crystal & symmetry & functional & remark & enthalpy of formation [eV atom⁻¹] & experimental value \\
\hline
ZrSi2O6 & #12 & OFR2 & - & -2.93 & - \\
Hf3SnSe8 & #3 & GGA-PBEsol & - & -0.93 & - \\
La3Y3Zn3Mg2Al & Imm2 & MACE-MPA-0 (machine-learned potential) & - & -0.25 & - \\
silver gallium telluride & #156 & rVV10 & - & 0.04 & AgGaTe2 (I-42d): formation enthalpy -119.6 kJ/mol (298 K, EMF) \\
TaPtAl & #107 & rev-vdW-DF2 & - & -0.67 & - \\
BaMgTe2 & #166 & DFT-LDA & doubtful: it includes the strain energy of another functional's geometry & -1.23 & - \\
Rh2NiAl3 & #123 & r2SCAN meta-GGA & - & -0.99 & - \\
Cs2AuI & P4/mmm & WC & - & -0.93 & - \\
ZrNiP & #194 & r2SCAN meta-GGA & - & -1.26 & - \\
Ag4Mg2InGa & #123 & HSE06 hybrid DFT & - & -0.17 & - \\
Cs2RuClBr5 & #107 & mBEEF & - & -1.31 & - \\
HfTi2Pt4Sb4 & #121 & WC & doubtful: it includes the strain energy of another functional's geometry & -0.70 & - \\
MgScIrPt & #216 & PET-OMAD-S (machine-learned potential) & - & -0.85 & - \\
Ag2ZnPbTe4 & I-4 & GGA-PBEsol & - & -0.11 & - \\
MgZn2WN4 & I-42m & DFT-LDA & doubtful: it includes the strain energy of another functional's geometry & -0.71 & - \\
Zr3Hf2TiGe2Si & Amm2 & r2SCAN meta-GGA & - & -0.81 & - \\
AgHgPTe4 & #7 & DFT-LDA & doubtful: it includes the strain energy of another functional's geometry & 0.06 & - \\
Hg5SSe4 & #160 & SCAN & doubtful: it includes the strain energy of another functional's geometry & -0.18 & - \\
LaIr2In2 & #139 & HSE06 hybrid DFT & doubtful: it includes the strain energy of another functional's geometry & -0.40 & - \\
BeCd2Se3 & #156 & GGA-PBEsol & - & -0.54 & - \\
Ca7Be & P-6m2 & r2SCAN meta-GGA & - & 0.27 & - \\
Sc3SnO & #221 & MACE-MPA-0 (machine-learned potential) & - & -1.58 & - \\
CsRb2Au3Br6 & C2/m & r2SCAN+SOC & - & -1.11 & - \\
Mg3Al2Se6 & #146 & BLYP & - & -1.31 & - \\
Cd5S2Se3 & #44 & PET-MAD-S 1.6 (machine-learned potential) & - & -0.79 & - \\
ZnAu2SiS4 & Pmn21 & GGA-PBEsol & - & -0.37 & - \\
YCu4Al & #216 & PET-MAD-S 1.6 (machine-learned potential) & - & -0.29 & - \\
BeZnSi2Sb4 & #82 & r2SCAN+SOC & - & 0.01 & - \\
Ba2CuS3 & #71 & HSE06 hybrid DFT & - & -1.58 & - \\
Sr4Au4BiSb3 & P-43m & GGA-PBEsol & - & -0.76 & - \\
Ge5S4Te & #166 & r2SCAN meta-GGA & - & -0.10 & - \\
RuWCN & I41md & PET-OMat-S (machine-learned potential) & - & 0.31 & - \\